According to r²SCAN, the cubic HfSn (111) surface (#198) (top layer Sn, then 3 Hf) has a work function of 4.33 eV.